Calculated properties

* initially adsorbate-free p(2×2) asymmetric-dimer Si(100) slab with F added at an areal density of 13.5 nm⁻², one impact of a neutral 5 eV F atom, normal incidence, aimed 0.1 Å from the highest Si atom, on a line passing 1.30 Å from an F 0.8 Å above the top and 1.50 Å from an F 0.6 Å above the top, slab at 0 K: r²SCAN molecular dynamics (remark: one trajectory, not a mean) maximum depth d_max of F below the topmost host atom (negative above it) -0.51 Å, projectile–F distance of closest approach 1.80 Å, projectile–Si distance of closest approach 1.31 Å